DFT results

Formula, Case, Functional, Remark, Result
"freestanding (101̄0)-oriented film of wurtzite GaN (P63mc, 6 cation layers thick)", "2×1, bare, 1 Sc for Ga per cell (33 Å²), dopants in the middle layers of the film", LDA on r2SCAN+rVV10 geometries, not checked against measurements, solution energy (taking up rock-salt ScN and giving off wurtzite GaN) 1.115 eV per Sc; magnitude of the change on doping in the vacuum-level step 0.07 eV
"substrate-free ZrO₂ film 6 cation layers thick, cut parallel to the (101) plane of the tetragonal P42/nmc crystal", "Sc one cation layer below the outermost, 2 Sc-for-Zr substitution and 1 missing O per 45 Å² cell, nothing adsorbed, axes of the 3.6 × 3.6 × 5.2 Å cell", one-shot HSE06 on r2SCAN+rVV10 orbitals and geometries, not checked against measurements; the doped film is only metastable, solution energy (taking up bixbyite Sc2O3 and giving off monoclinic ZrO2) -0.050 eV per Sc